a-InGaZnO4 model prepared by cooling at 270 K/ps, O atom (bonded to 3 In; to 3 In and 1 Ga without the defect; 2.08 Å from the defect) at an O vacancy (charge +2; the missing O was bonded to 3 In and 1 Ga; nearest metals In at 2.2 Å, In at 2.3 Å, Ga at 2.3 Å, In at 2.7 Å and In at 3.4 Å)
functional: HSE06 on r2SCAN geometries
remark: such values missed their lab check; a learned potential made the glass; the structure isn't a minimum in HSE06
¹⁷O C_Q: 6.25 MHz